Computed values

With HSE06 + transition-state theory with r²SCAN prefactors, we obtain for interstitial hydrogen in amorphous gallium zinc oxide (Ga:Zn = 2:1) (168-atom sample no. 4) (remark: a learned potential made the glass; the activation energy is too high, to judge by measurements) an activation energy of the defect's diffusivity (charge +1, 100 to 400 °C) of 1.43 eV and a log10 of the diffusivity's Arrhenius prefactor in cm²/s (charge +1, 100 to 400 °C) of -0.3.

Calculations on interstitial H in amorphous In-Ga-Zn oxide (In:Ga:Zn = 3:1:2) (168-atom sample no. 4) with DD-PBE0 + transition-state theory with r²SCAN prefactors (remark: a learned potential made the glass; the activation energy is too high, to judge by measurements) yield an activation energy of the defect's diffusivity (charge +1, 100 to 400 °C) of 1.20 eV and a log10 of the diffusivity's Arrhenius prefactor in cm²/s (charge +1, 100 to 400 °C) of -1.1.

Calculations on H interstitial defect in amorphous In2O3 (180-atom sample no. 3) with DD-PBE0 + transition-state theory with r²SCAN prefactors (remark: a learned potential made the glass; the activation energy is too high, to judge by measurements) yield an activation energy of the defect's diffusivity (charge +1, 100 to 400 °C) of 1.26 eV and a log10 of the diffusivity's Arrhenius prefactor in cm²/s (charge +1, 100 to 400 °C) of -1.6.

Calculations on interstitial hydrogen in amorphous indium gallium oxide (In:Ga = 1:2) (180-atom sample no. 7) with HSE06 (relaxed in HSE06) + transition-state theory with r²SCAN prefactors (remark: a learned potential made the glass; the activation energy is too high, to judge by measurements) yield an activation energy of the defect's diffusivity (charge +1, 100 to 400 °C) of 1.27 eV and a log10 of the diffusivity's Arrhenius prefactor in cm²/s (charge +1, 100 to 400 °C) of -1.9.

Calculations on oxygen vacancy (V_O) in amorphous indium gallium zinc oxide with In:Ga:Zn = 2:1:1 (171-atom sample no. 6) with HISS + transition-state theory with r²SCAN prefactors (remark: a learned potential made the glass; not checked against measurements) yield an activation energy of the defect's diffusivity (charge +2, 100 to 400 °C) of 1.29 eV and a log10 of the diffusivity's Arrhenius prefactor in cm²/s (charge +2, 100 to 400 °C) of -2.2.

With DD-PBE0 + transition-state theory with r²SCAN prefactors, we obtain for interstitial hydrogen in amorphous indium zinc oxide (In:Zn = 1:3) (153-atom sample no. 5) (remark: a learned potential made the glass; the activation energy is too high, to judge by measurements; the highest saddle's energy is only estimated) an activation energy of the defect's diffusivity (charge +1, 100 to 400 °C) of 1.33 eV and a log10 of the diffusivity's Arrhenius prefactor in cm²/s (charge +1, 100 to 400 °C) of -1.7.

Calculations on interstitial hydrogen in low-density amorphous InGaZnO4 (5.53 g/cm³) (168-atom sample no. 8) with HSE06 (relaxed in HSE06) + transition-state theory with r²SCAN prefactors (remark: a learned potential made the glass; the activation energy is too high, to judge by measurements) yield an activation energy of the defect's diffusivity (charge +1, 100 to 400 °C) of 1.41 eV and a log10 of the diffusivity's Arrhenius prefactor in cm²/s (charge +1, 100 to 400 °C) of -0.8.

Calculations on a-In-Ga-Zn-O (In:Ga:Zn = 1:4:1) containing an H_i defect (174-atom sample no. 3) with HSE06 + transition-state theory with r²SCAN prefactors (remark: a learned potential made the glass; the activation energy is too high, to judge by measurements) yield an activation energy of the defect's diffusivity (charge +1, 100 to 400 °C) of 1.31 eV and a log10 of the diffusivity's Arrhenius prefactor in cm²/s (charge +1, 100 to 400 °C) of -1.8.

With HSE06 (relaxed in HSE06) + transition-state theory with r²SCAN prefactors, we obtain for interstitial H in amorphous In-Ga-Zn oxide (In:Ga:Zn = 5:1:6) (mean over samples) (remark: a learned potential made the glass; the activation energy is too high, to judge by measurements) an activation energy of the defect's diffusivity (charge +1, 100 to 400 °C) of 1.07 eV.

With r²SCAN + transition-state theory, we obtain for an O vacancy in amorphous In-Ga-Zn oxide (In:Ga:Zn = 1:3:2) (168-atom sample no. 2) (remark: a learned potential made the glass; not checked against measurements) an activation energy of the defect's diffusivity (charge +2, 100 to 400 °C) of 1.85 eV and a log10 of the diffusivity's Arrhenius prefactor in cm²/s (charge +2, 100 to 400 °C) of -1.0.

Calculations on oxygen vacancy (V_O) in amorphous indium gallium zinc oxide with In:Ga:Zn = 10:1:1 (177-atom sample no. 3) with HSE06 + transition-state theory with r²SCAN prefactors (remark: a learned potential made the glass; not checked against measurements; corrected for the glass's own relaxation) yield an activation energy of the defect's diffusivity (charge +2, 100 to 400 °C) of 1.41 eV and a log10 of the diffusivity's Arrhenius prefactor in cm²/s (charge +2, 100 to 400 °C) of -0.7.

With r²SCAN + transition-state theory, we obtain for O-site vacancy in 1:1 In:Zn amorphous oxide (cation atomic ratio) (162-atom sample no. 1) (remark: a learned potential made the glass; not checked against measurements; corrected for the glass's own relaxation) an activation energy of the defect's diffusivity (charge +2, 100 to 400 °C) of 0.97 eV and a log10 of the diffusivity's Arrhenius prefactor in cm²/s (charge +2, 100 to 400 °C) of -2.2.

With HSE06 (relaxed in HSE06) + transition-state theory with r²SCAN prefactors, we obtain for O-site vacancy in 1:2 In:Zn amorphous oxide (cation atomic ratio) (156-atom sample no. 3) (remark: a learned potential made the glass; not checked against measurements) an activation energy of the defect's diffusivity (charge +2, 100 to 400 °C) of 1.28 eV and a log10 of the diffusivity's Arrhenius prefactor in cm²/s (charge +2, 100 to 400 °C) of -2.0.

Calculations on interstitial hydrogen in amorphous indium zinc oxide (In:Zn = 2:1) (168-atom sample no. 5) with HISS + transition-state theory with r²SCAN prefactors (remark: a learned potential made the glass; the activation energy is too high, to judge by measurements) yield an activation energy of the defect's diffusivity (charge +1, 100 to 400 °C) of 1.41 eV and a log10 of the diffusivity's Arrhenius prefactor in cm²/s (charge +1, 100 to 400 °C) of -1.0.

With DD-PBE0 + transition-state theory with r²SCAN prefactors, we obtain for interstitial hydrogen in amorphous indium gallium oxide (In:Ga = 1:5) (mean over samples) (remark: a learned potential made the glass; the activation energy is too high, to judge by measurements) an activation energy of the defect's diffusivity (charge +1, 100 to 400 °C) of 1.40 eV.

Calculations on a-In-Ga-Zn-O (In:Ga:Zn = 2:3:1) containing an H_i defect (174-atom sample no. 7) with HSE06 + transition-state theory with r²SCAN prefactors (remark: a learned potential made the glass; the activation energy is too high, to judge by measurements) yield an activation energy of the defect's diffusivity (charge +1, 100 to 400 °C) of 1.31 eV and a log10 of the diffusivity's Arrhenius prefactor in cm²/s (charge +1, 100 to 400 °C) of -1.4.

With r²SCAN + transition-state theory, we obtain for O-site vacancy in 1:1 Ga:Zn amorphous oxide (cation atomic ratio) (162-atom sample no. 3) (remark: a learned potential made the glass; not checked against measurements) an activation energy of the defect's diffusivity (charge +2, 100 to 400 °C) of 1.49 eV and a log10 of the diffusivity's Arrhenius prefactor in cm²/s (charge +2, 100 to 400 °C) of -0.1.

With HSE06 (relaxed in HSE06) + transition-state theory with r²SCAN prefactors, we obtain for oxygen vacancy (V_O) in amorphous indium gallium zinc oxide with In:Ga:Zn = 1:1:2 (162-atom sample no. 3) (remark: a learned potential made the glass; not checked against measurements) an activation energy of the defect's diffusivity (charge +2, 100 to 400 °C) of 1.53 eV and a log10 of the diffusivity's Arrhenius prefactor in cm²/s (charge +2, 100 to 400 °C) of 0.1.

With HSE06 (relaxed in HSE06) + transition-state theory with r²SCAN prefactors, we obtain for oxygen vacancy in amorphous Ga2O3 (180-atom sample no. 7) (remark: a learned potential made the glass; not checked against measurements; corrected for the glass's own relaxation) an activation energy of the defect's diffusivity (charge +2, 100 to 400 °C) of 1.54 eV and a log10 of the diffusivity's Arrhenius prefactor in cm²/s (charge +2, 100 to 400 °C) of -1.1.

With HSE06 (relaxed in HSE06) + transition-state theory with r²SCAN prefactors, we obtain for a-In-Sn-Zn-O (In:Sn:Zn = 3:1:2) containing an H_i defect (145-atom sample no. 1) (remark: a learned potential made the glass; the activation energy is too high, to judge by measurements) an activation energy of the defect's diffusivity (charge +1, 100 to 400 °C) of 1.15 eV and a log10 of the diffusivity's Arrhenius prefactor in cm²/s (charge +1, 100 to 400 °C) of -2.4.

Calculations on an O vacancy in amorphous In-Ga-Zn oxide (In:Ga:Zn = 3:1:1) (168-atom sample no. 5) with HSE06 + transition-state theory with r²SCAN prefactors (remark: a learned potential made the glass; not checked against measurements; corrected for the glass's own relaxation) yield an activation energy of the defect's diffusivity (charge +2, 100 to 400 °C) of 0.84 eV and a log10 of the diffusivity's Arrhenius prefactor in cm²/s (charge +2, 100 to 400 °C) of -2.5.

Calculations on oxygen vacancy (V_O) in amorphous indium gallium zinc oxide with In:Ga:Zn = 2:1:3 (162-atom sample no. 7) with HISS + transition-state theory with r²SCAN prefactors (remark: a learned potential made the glass; not checked against measurements) yield an activation energy of the defect's diffusivity (charge +2, 100 to 400 °C) of 1.84 eV and a log10 of the diffusivity's Arrhenius prefactor in cm²/s (charge +2, 100 to 400 °C) of -0.2.

With HSE06 (relaxed in HSE06) + transition-state theory with r²SCAN prefactors, we obtain for a-In-Ga-Zn-O (In:Ga:Zn = 5:1:3) containing an H_i defect (168-atom sample no. 2) (remark: a learned potential made the glass; the activation energy is too high, to judge by measurements) an activation energy of the defect's diffusivity (charge +1, 100 to 400 °C) of 1.63 eV and a log10 of the diffusivity's Arrhenius prefactor in cm²/s (charge +1, 100 to 400 °C) of -0.2.

Calculations on oxygen vacancy (V_O) in amorphous indium gallium zinc oxide with In:Ga:Zn = 3:2:1 (174-atom sample no. 2) with r²SCAN + transition-state theory (remark: a learned potential made the glass; not checked against measurements; corrected for the glass's own relaxation) yield an activation energy of the defect's diffusivity (charge +2, 100 to 400 °C) of 1.31 eV and a log10 of the diffusivity's Arrhenius prefactor in cm²/s (charge +2, 100 to 400 °C) of -1.7.